First-principles data

At the HSE12 level, neutral Te on the Se site in a sheet of ZrTiSe<sub>2</sub>Te<sub>2</sub> (36-site supercell) shows a calculated gap between filled and empty levels of 0.055 eV.
At the MS1 level, SrS2O in Aea2 shows a volume of 23.8 Å³/atom.
At the r2SCAN+SOC level, the (10-10) surface plane of hexagonal Sc<sub>8</sub>Te in #189 (film 21.7 angstroms in thickness) shows a density of states within about 0.2 eV of the Fermi level of 1.144 states/eV per atom.
At the HSE level, Sn5BiSb4 in I4/mmm shows a density of states within about 0.2 eV of the Fermi level of 0.486 states/eV per atom.
At the r2SCAN+SOC level, the (110) surface of Pd8SbSe2 in C2/m (7.7 Å film) shows a work function of 4.69 eV.
At the PBEsol+SOC level, the neutral Ce vacancy in hexagonal BaCeN<sub>2</sub> in #194 (32-site supercell) (remark: doubtful: the moment doesn't fit the electron count, so bands are partly filled on this k-mesh) shows a net spin moment of the cell of 3.444 μB, a largest spin moment on one atom of 0.281 μB and a largest orbital moment on one atom, in size of 0.035 μB.
According to r2SCAN+SOC, an Au-for-Ir substitution in monoclinic Y<sub>4</sub>RuIr in #15 (site fraction 1/4) has a substitution energy of 0.19 eV.
At the r2SCAN+D3(BJ) level, the (001) surface plane of orthorhombic Ti<sub>5</sub>In<sub>6</sub> in #71 (film 6.6 angstroms in thickness) shows a density of states within about 0.2 eV of the Fermi level of 1.246 states/eV per atom.
According to GGA-PBEsol, the (100) surface plane of monoclinic RuCo<sub>2</sub>Ni<sub>3</sub>Al<sub>6</sub> in #10 (film 12.1 angstroms in thickness) has a mean distance to the nearest neighbour of 2.447 Å, a distance between the film's outermost nuclei of 10.34 Å and a shortest distance between two atoms of 2.397 Å.
At the GGA-PBEsol level, a neutral B interstitial defect in monoclinic Ti<sub>3</sub>VC<sub>2</sub>N<sub>2</sub> in #8 (pure-element reservoirs, 32-atom supercell) shows a defect formation energy of 1.88 eV.
At the r2SCAN+rVV10 level, a N-for-O substitution (next to 2 Nb and 1 V) in monoclinic VNbO<sub>4</sub> in #13 (site fraction 1/16) (remark: doubtful: it includes the strain energy of another functional's geometry) shows a substitution energy of 3.38 eV.
According to r²SCAN, hexagonal Fe<sub>6</sub>Ge<sub>2</sub>P in #189 has a density of states within about 0.2 eV of the Fermi level of 0.565 states/eV per atom, a spin polarisation near the Fermi level of -33.59 % and a largest spin moment on one atom of 2.601 μB.
According to GGA-PBEsol, triclinic Mg<sub>2</sub>Zn<sub>3</sub>S<sub>3</sub>O<sub>2</sub> in #1 has a mean electron mass of 0.21 m_e.
At the BEEF-vdW level, the neutral Co vacancy (next to 11 Co and 1 Ta) in tetragonal TaCo<sub>8</sub> in #139 (27-atom supercell, Ta-rich conditions) (remark: doubtful: it includes the strain energy of another functional's geometry) shows a defect formation energy of 1.81 eV.
According to r²SCAN, an Al-for-Si substitution in anticotunnite magnesium silicide (site fraction 1/16) has a density of states within about 0.4 eV of the Fermi level of 0.210 states/eV per atom.
At the BEEF-vdW level, a Ba-for-Sr substitution in orthorhombic Sr<sub>2</sub>Ag<sub>4</sub>GaSn<sub>3</sub> in #21 (site fraction 1/6) shows a substitution energy of -0.21 eV.